At the r2SCAN+rVV10 level, the Sn_Te× defect (next to 3 Sn) in hexagonal SnMoTe₄ in P6̄m2, No. 187 (simulation box of 24 atoms) shows a mean radial displacement of the defect's first coordination shell (positive outward) of 0.034 Å and a maximum change in position of a host atom of 0.400 Å. At the r²SCAN level, the V_C× defect (site 2 of 7) in monoclinic Hf₃Nb₃TiC₇ in Cm, No. 8 (simulation box of 42 atoms) shows a mean radial displacement of the defect's first coordination shell (positive outward) of 0.147 Å and a maximum change in position of a host atom of 0.157 Å. At the HSE level, the V_Sn× defect (site 2 of 2) in orthorhombic MgSnO₂ in Fmm2, No. 42 (simulation box of 36 atoms) shows a mean radial displacement of the defect's first coordination shell (positive outward) of 0.263 Å and a maximum change in position of a host atom of 0.294 Å. According to r²SCAN, a neutral Na vacancy in CsNaSe in P4/nmm (24-atom cell) has a mean radial displacement of the defect's first coordination shell (positive outward) of 0.133 Å and a maximum change in position of a host atom of 0.171 Å. According to r²SCAN, the Si_Sn× defect (next to 1 C) in triclinic Sn₂Si₄C₃Ge₃ in P1, No. 1 (simulation box of 24 atoms) (remark: doubtful: the result may have an error that comes from the set-up or the analysis) has a mean radial displacement of the defect's first coordination shell (positive outward) of -0.241 Å. According to r²SCAN, the V_Ge× defect (site 3 of 8) in monoclinic Sn₅Ge₈C in Cm, No. 8 (simulation box of 42 atoms) has a mean radial displacement of the defect's first coordination shell (positive outward) of -0.590 Å and a maximum change in position of a host atom of 1.837 Å. According to r²SCAN, a neutral Ba vacancy in BaMg4Pd in Pmma (24-atom cell) has a mean radial displacement of the defect's first coordination shell (positive outward) of -0.052 Å and a maximum change in position of a host atom of 0.202 Å. According to r²SCAN, a neutral Ti-on-Ga antisite in Ti3Ir2Ga3 in P-62m (24-atom cell) has a mean radial displacement of the defect's first coordination shell (positive outward) of 0.005 Å and a maximum change in position of a host atom of 0.085 Å. At the r²SCAN level, the Ge_Pd× defect in hexagonal HfPdGe in P6₃mc, No. 186 (simulation box of 36 atoms) shows a mean radial displacement of the defect's first coordination shell (positive outward) of -0.048 Å and a maximum change in position of a host atom of 0.276 Å. At the r²SCAN level, a neutral Co vacancy in Co2PdAl3 in P4/mmm (24-atom cell) shows a mean radial displacement of the defect's first coordination shell (positive outward) of -0.040 Å and a maximum change in position of a host atom of 0.077 Å. At the r²SCAN level, the V_N× defect (next to 3 Nb and 3 Ti) in trigonal TiNbWN₃ in P3m1, No. 156 (simulation box of 24 atoms) shows a mean radial displacement of the defect's first coordination shell (positive outward) of 0.033 Å and a maximum change in position of a host atom of 0.044 Å. At the r²SCAN level, the V_N× defect in rhombohedral Sc₂HfN₂ in R3̄m, No. 166 (simulation box of 35 atoms) shows a mean radial displacement of the defect's first coordination shell (positive outward) of 0.056 Å and a maximum change in position of a host atom of 0.068 Å. At the GGA-PBEsol level, the Al_Mn× defect in tetragonal MnCu₄ZnAl₂ in P4/mmm, No. 123 (simulation box of 32 atoms) shows a mean radial displacement of the defect's first coordination shell (positive outward) of 0.011 Å and a maximum change in position of a host atom of 0.069 Å. At the r²SCAN level, the Al_In× defect (site 1 of 2) in orthorhombic In₂GaAl₂As₅ in Imm2, No. 44 (simulation box of 30 atoms) shows a mean radial displacement of the defect's first coordination shell (positive outward) of -0.142 Å and a maximum change in position of a host atom of 0.143 Å. At the r²SCAN level, the P_Ga× defect (next to 3 As and 1 P) in trigonal In₂GaPAs₂ in P3m1, No. 156 (simulation box of 48 atoms) shows a mean radial displacement of the defect's first coordination shell (positive outward) of -0.007 Å and a maximum change in position of a host atom of 0.179 Å. At the r²SCAN level, the V_Ge× defect (site 2 of 3) in tetragonal La₂Pt₃AgGe₄ in P4̄m2, No. 115 (simulation box of 30 atoms) shows a mean radial displacement of the defect's first coordination shell (positive outward) of 0.024 Å and a maximum change in position of a host atom of 0.080 Å. At the r²SCAN level, the V_Ga× defect in orthorhombic Hf₃GaN in Cmcm, No. 63 (simulation box of 30 atoms) shows a mean radial displacement of the defect's first coordination shell (positive outward) of -0.033 Å and a maximum change in position of a host atom of 0.088 Å. At the r²SCAN level, the V_S× defect in cubic ordered ScSe₀.₂₅S₀.₇₅ in Pm3̄m, No. 221 (simulation box of 32 atoms) shows a mean radial displacement of the defect's first coordination shell (positive outward) of 0.080 Å and a maximum change in position of a host atom of 0.087 Å. At the GGA-PBEsol level, the Bi_Pd× defect (site 4 of 4) in tetragonal V₂Pd₉Bi in P4/mmm, No. 123 (simulation box of 24 atoms) shows a mean radial displacement of the defect's first coordination shell (positive outward) of 0.075 Å and a maximum change in position of a host atom of 0.246 Å. At the r²SCAN level, the V_Ga× defect (8-fold site) in tetragonal FeCo₄Ga₃ in P4/mmm, No. 123 (simulation box of 32 atoms) shows a mean radial displacement of the defect's first coordination shell (positive outward) of -0.015 Å and a maximum change in position of a host atom of 0.092 Å. At the r²SCAN level, the Sn_Au× defect (site 5 of 5) in triclinic Au₅GaSn₄ in P1, No. 1 (simulation box of 30 atoms) shows a mean radial displacement of the defect's first coordination shell (positive outward) of 0.140 Å and a maximum change in position of a host atom of 0.382 Å. According to GGA-PBEsol, the Si_Ti× defect in tetragonal TbTiSi in P4/nmm, No. 129 (simulation box of 24 atoms) has a mean radial displacement of the defect's first coordination shell (positive outward) of -0.041 Å and a maximum change in position of a host atom of 0.172 Å. According to r²SCAN, the V_Mo× defect (next to 1 Mo and 11 Pd) in orthorhombic Mo₃Pd₁₃ in Amm2, No. 38 (simulation box of 32 atoms) has a mean radial displacement of the defect's first coordination shell (positive outward) of -0.004 Å and a maximum change in position of a host atom of 0.114 Å. At the r²SCAN level, a neutral Sr vacancy in SrCu2Se2 in P-3m1 (45-atom cell) shows a mean radial displacement of the defect's first coordination shell (positive outward) of -0.031 Å and a maximum change in position of a host atom of 0.087 Å. At the r²SCAN level, the V_I× defect (site 1 of 3) in orthorhombic ordered Na₀.₈Li₀.₂I in Immm, No. 71 (simulation box of 50 atoms) shows a mean radial displacement of the defect's first coordination shell (positive outward) of -0.071 Å and a maximum change in position of a host atom of 0.258 Å. According to r²SCAN, the Ga_Zn× defect in rhombohedral Sc₄RhZnGa₂ in R3̄m, No. 166 (simulation box of 32 atoms) has a mean radial displacement of the defect's first coordination shell (positive outward) of 0.015 Å and a maximum change in position of a host atom of 0.040 Å. At the r²SCAN level, the V_Tl× defect in monoclinic Tl₂Fe₃S₄ in C2/m, No. 12 (simulation box of 36 atoms) shows a mean radial displacement of the defect's first coordination shell (positive outward) of -0.137 Å and a maximum change in position of a host atom of 0.380 Å. According to r²SCAN, a neutral Te vacancy (site 1 of 2) in Cd4HgS3Te2 in Cm (30-atom cell) has a mean radial displacement of the defect's first coordination shell (positive outward) of -0.419 Å and a maximum change in position of a host atom of 0.707 Å. According to r²SCAN, the V_Pb× defect (site 1 of 6) in orthorhombic ordered PbSe₀.₃₇₅Te₀.₆₂₅ in Pmm2, No. 25 (simulation box of 32 atoms) has a mean radial displacement of the defect's first coordination shell (positive outward) of 0.081 Å and a maximum change in position of a host atom of 0.211 Å. At the r²SCAN level, the V_Pt× defect (next to 8 Pt and 4 Ti) in tetragonal YTiPt₆ in P4/mmm, No. 123 (simulation box of 32 atoms) shows a mean radial displacement of the defect's first coordination shell (positive outward) of -0.064 Å and a maximum change in position of a host atom of 0.083 Å. At the r²SCAN level, the Na_Zn× defect (site 2 of 3) in monoclinic KNaZn₃O₄ in Cm, No. 8 (simulation box of 27 atoms) shows a mean radial displacement of the defect's first coordination shell (positive outward) of 0.223 Å and a maximum change in position of a host atom of 0.313 Å. At the r²SCAN level, the V_Zn× defect (site 1 of 2) in orthorhombic Mg₃Zn₄O₇ in Imm2, No. 44 (simulation box of 28 atoms) shows a mean radial displacement of the defect's first coordination shell (positive outward) of 0.225 Å and a maximum change in position of a host atom of 0.273 Å.